1. α-cristobalite SiO₂(101) with single silanols (one OH per surface Si) at 4.9 per nm², reaction O-Co(EtCp)* + H2O → O-Co(OH)* + EtCpH (co-reactant's ligand exchange; following O-H* + Co(EtCp)2 → O-Co(EtCp)* + EtCpH; the grafted Co is bonded to one O and one OH of the surface), slab model with a 1.63 nm² lateral cell: rev-vdW-DF2//r2SCAN+rVV10 (remark: r2SCAN+rVV10 missed its lab check on barriers; a spin crossing wasn't calculated; its electronic state is in doubt) activation barrier (from the adsorbed state) 1.56 eV, overall barrier (largest rise from any state to a later one, desorption included) 2.02 eV